Calculated properties

GaLiCs2F6 (P4/nmm) / r2SCAN / computed energy gap: 7.10 eV